Calculated properties

compound & space group & system & functional & remark & result \\
\hline
fluorinated monoclinic HfO2(-111), with 18.3 F per nm² & - & reaction Hf* + F* + Hacac(g) → Hf(acac)* + HF(g) at a top Hf atom (originally bonded to already come out onto the surface, 6.3 Å from its site, and has 6 F), in a rebuilt form of the surface, 1.31 nm² cell & r²SCAN+rVV10 & not checked against measurements; the surface has many rebuilt forms, and lower ones may exist; the surface is metastable, as it has a lower form & reaction energy of the ligand's uptake -1.07 eV \\
In2O3 in the amorphous state & - & O atom (bonded to 4 In; 3.88 Å from the defect) at an O vacancy holding two H (charge 0; as two H on metals; the missing O was bonded to 4 In; nearest metals In at 2.1 Å, In at 2.4 Å, In at 2.7 Å, In at 2.8 Å and In at 3.5 Å) & DFT-r2SCAN & such values missed their lab check; a learned potential made the glass; includes a lasting rearrangement of the glass & ¹⁷O C_Q -2.05 MHz; η_Q 0.41 \\
4H-carborundum & P6_3mc & pair made of antisite silicon on the carbon sublattice and the carbon vacancy (Si_{C}–V_{C}), 4H polytype, charge -1, spin 1/2, on the quasi-cubic site of C and the quasi-cubic site of C, about C1 symmetry, nucleus: Si with 3 C at 1.90 to 1.96 Å, 2.89 Å from the atom with the most spin & PBEsol on HSE06 geometries & - & Voronoi atomic spin population ρ 0.161 electrons \\
amorphous In-Ga-Zn oxide (In:Ga:Zn = 5:1:3) & - & O atom (bonded to 1 In, 1 Ga and 2 Zn; to 1 In, 1 Ga and 1 Zn without the defect; 3.92 Å from the defect) at an O vacancy (charge 0; the missing O was bonded to 4 In; nearest metals In at 1.7 Å, In at 1.9 Å, In at 2.1 Å, In at 2.6 Å and Zn at 3.2 Å) & DFT-r2SCAN & not checked against measurements; a learned potential made the glass; it may ionize in a larger cell; with the core hole its sign may differ & O 1s XPS binding energy shift (initial-state approximation) referenced to the mean of all O sites in the defect-free film 0.10 eV; O 1s binding energy shift without final-state effects, relative to the same atom in the absence of the defect 0.23 eV \\
amorphous SiO2 with 4.1 OH groups/nm² & - & surface O atom (bonded to Si, and to B of the adsorbate; 2.3 Å below the adsorbate-free surface's top heavy atom) beside reacted BF3 (split into BF2 (on O) and F (on Si)), adsorption density 0.69 nm⁻² & r²SCAN on r²SCAN+rVV10 geometries & one small patch, and a learned potential made the glass; the surface is metastable, as it has a lower form; other products may be lower & ground-state Bader charge of O -1.61 e; Bader charge of O with the core hole (hole charge included) -0.89 e \\
Si substituting for W in free-standing monolayer WSi2N4 & - & - & DFT-HSE06 & such values missed their lab check & trap level E_t − E_v (0/-1) 1.04 eV; trap depth E_c − E_t (0/-1) 1.60 eV; absolute (0/-1) transition level (vacuum level = 0) -4.44 eV; trap level E_t − E_v (-1/-2) 1.94 eV; trap depth E_c − E_t (-1/-2) 0.70 eV; absolute (-1/-2) transition level (vacuum level = 0) -3.54 eV \\
Ca3Ir4Si4 & I-43m & r²SCAN geometry & LAK + Boltzmann transport with a constant mean free path & not checked against measurements & three-axis average of the transverse orbital MR at a field-mean free path product of 100 T nm 2.5 %; three-axis average of the transverse orbital MR at a field-mean free path product of 1000 T nm 63 %; orbital magnetoresistance with field parallel to current (average of three axes, B times mean free path = 100 T nm) 1.7 %; orbital magnetoresistance with field parallel to current (average of three axes, B times mean free path = 1000 T nm) 33 % \\
vapor-phase oxidative addition reaction between Rh(acac)(CO) and SiH2Cl2 yielding Rh(SiH2Cl)(acac)Cl(CO) & - & acac: acetylacetonate & ωB97M-V//ωB97X-D3(BJ) & this method missed its lab check on transition metals' reaction enthalpies & 298 K reaction enthalpy -115.9 kJ/mol; Δ_rG(100 °C, 1 bar) -49.2 kJ/mol; Δ_rG(200 °C, 1 bar) -30.6 kJ/mol; Δ_rG(300 °C, 1 bar) -12.1 kJ/mol; Δ_rG(400 °C, 1 bar) 6.4 kJ/mol \\